With r2SCAN+rVV10, we obtain for the band of the bend of CH bonded to two C and Hf (mixed with the C-C stretch of CH bonded to two C and Hf; the 4th highest in wavenumber of 6 such; 2 modes per cell) at the reacting site before the step O-Hf(C5H5)(NMe2)(OH)* + H2O → O-Hf(C5H5)(OH)2* + HNMe2 (earlier: HfCp(NMe2)3 binds at O-H and loses NMe2 as HNMe2, then H2O replaces the grafted group's NMe2 with OH, releasing HNMe2) on α-cristobalite SiO2(101) with 4.9 single silanols per nm² (1.6 nm² cell) a share of the named motion in the band of 54 %.
With r2SCAN+rVV10, we obtain for the band of the bend of OH bonded to Ga and W (mixed with the W-F stretch of F bonded to W; the lower in wavenumber of 2 such; one mode per cell) at the reacting site after the step O-H* + WF6 → O-WF5* + HF on amorphous InGaZnO$_{4}$ with a surface OH density of 6.9 nm⁻² (in-plane cell area of 1.2 nm²) (remark: one small patch, and a learned potential made the glass; the product may have lower forms) a share of the named motion in the band of 43 %.